Calculated properties

With HISS, we obtain for the (100) surface of In3Ga2As3Sb2 (Imm2) (8.6 Å film) a VBM depth below vacuum of 5.16 eV.
With TASK, we obtain for the (110) facet of RbCsTe$_3$ (No. 36) (20.5 Å thin film) a VBM depth below vacuum of 3.93 eV.
With OFR2, we obtain for the (001) facet of trirutile Ta$_2$ZnO$_6$ (9.2 Å thin film) a VBM depth below vacuum of 7.60 eV.
With DFT (r2SCAN), we obtain for the (11-20) facet of TbNaS$_2$ (No. 166) (4.0 Å thin film) a VBM depth below vacuum of 4.60 eV.
With r²SCAN+D3(BJ), we obtain for a free-standing 2D crystal of TaOI$_2$ (No. 12) (2 monolayers) a VBM depth below vacuum of 5.24 eV.
With HISS, we obtain for the (010) facet of Ga$_2$In$_2$P$_3$As (No. 8) (8.1 Å thin film) a VBM depth below vacuum of 6.01 eV.
With DFT-PBEsol, we obtain for the (10-10) surface of ZnBi2O6 (P-31m) (9.5 Å film) a VBM depth below vacuum of 6.86 eV.
With hybrid DFT (HSE06), we obtain for the (100) surface of CeCoGeH (P4/nmm) (9.9 Å film) a VBM depth below vacuum of 3.36 eV.
With DFT-PBEsol, we obtain for the (10-10) surface of Rb2CdSnCl6 (R-3) (8.7 Å film) a VBM depth below vacuum of 6.15 eV.
With HSE12, we obtain for the (001) surface of NaAsS2 (C2/c) (5.5 Å film) a VBM depth below vacuum of 5.91 eV.
Calculations on a (10-10) thin film of LaLi$_3$As$_2$ (roughly 11 Å in thickness, outermost Li sites occupied by Na) with DFT-PBEsol yield a VBM depth below vacuum of 3.04 eV.
Calculations on the (010) facet of GaInAsSb (No. 8) (8.6 Å thin film) with DFT (r2SCAN) yield a VBM depth below vacuum of 4.98 eV.